First-principles data

- first transition state in the aqueous cleavage of the Si-O bond of Si(CH3)2(OH)-OSi(OH)3 (a cluster model of a low-k organosilicate) by HF with HCl, 3 further explicit waters, etchant at 1 mol/L, its parts already together, associative path; at this point: Si-F forms and 2 H transfers: ωB97M-V/SMD//B3LYP-D4 WBI of the Si–O bond to the leaving group 0.72, IAO net charge q(Si) of the central atom 1.69 e, charge of the departing O atom in the intrinsic atomic orbital basis -1.00 e, Wiberg index for the partially formed Si-F bond 0.22
- first intermediate in the aqueous cleavage of the Si-O bond of Si(OH)3-OSi(NH2)3 (a cluster model of silicon oxynitride) by water (helped by H3PO4), 3 further explicit waters, etchant at 1 mol/L, associative path; at this point: adduct: ωB97M-V/SMD//B3LYP-D4 WBI of the Si–O bond to the leaving group 0.49, IAO net charge q(Si) of the central atom 1.86 e, charge of the departing O atom in the intrinsic atomic orbital basis -1.00 e
- the intermediate in the aqueous cleavage of the Si-O bond of Si(OH)3-OB(OH)3⁻ (a cluster model of borosilicate glass) by OH⁻ with N(CH3)4⁺, 3 further explicit waters, etchant at 1 mol/L, its parts already together, associative path; at this point: adduct: ωB97M-V/SMD//B3LYP-D4 WBI of the Si–O bond to the leaving group 0.71, IAO net charge q(Si) of the central atom 1.84 e, charge of the departing O atom in the intrinsic atomic orbital basis -0.91 e
- fourth transition state in the aqueous cleavage of the Si-O bond of SiF3-OHf(OH)3 (a cluster model of a silicate of Hf) by water (helped by H3PO4), 3 further explicit waters, etchant at 1 mol/L, associative path; at this point: H transfer: ωB97M-V/SMD//B3LYP-D4 WBI of the Si–O bond to the leaving group 0.41, IAO net charge q(Si) of the central atom 1.94 e, charge of the departing O atom in the intrinsic atomic orbital basis -0.79 e
- the intermediate in the aqueous cleavage of the Si-O bond of Si(CH3)3-OH (a cluster model of a low-k organosilicate) by OH⁻, 3 further explicit waters, etchant at 1 mol/L, associative path; at this point: adduct: ωB97M-V/SMD//B3LYP-D4 WBI of the Si–O bond to the leaving group 0.40, IAO net charge q(Si) of the central atom 1.52 e, charge of the departing O atom in the intrinsic atomic orbital basis -0.86 e
- first intermediate in the aqueous cleavage of the Si-O bond of SiF3-OSn(OH)3 (a cluster model of a silicate of Sn) by acid hydrolysis with H3O⁺, 3 further explicit waters, etchant at 1 mol/L, associative path; at this point: adduct: ωB97M-V/SMD//B3LYP-D4 WBI of the Si–O bond to the leaving group 0.73, IAO net charge q(Si) of the central atom 1.98 e, charge of the departing O atom in the intrinsic atomic orbital basis -1.03 e
- second intermediate in the aqueous cleavage of the Si-O bond of SiF3-OZr(OH)3 (a cluster model of a silicate of Zr) by water (helped by H3PO4), 3 further explicit waters, etchant at 1 mol/L, associative path; at this point: adduct: ωB97M-V/SMD//B3LYP-D4 WBI of the Si–O bond to the leaving group 0.58, IAO net charge q(Si) of the central atom 2.02 e, charge of the departing O atom in the intrinsic atomic orbital basis -0.81 e
- intermediate of the Si(OH)2F-OSi(OH)3 + F⁻ reaction (Si–O cleavage, aqueous, SiO2 cluster model), 6 further explicit waters, etchant at 1 mol/L, associative path; at this point: adduct: ωB97M-V/SMD//B3LYP-D4 WBI of the Si–O bond to the leaving group 0.66, IAO net charge q(Si) of the central atom 1.94 e, charge of the departing O atom in the intrinsic atomic orbital basis -1.03 e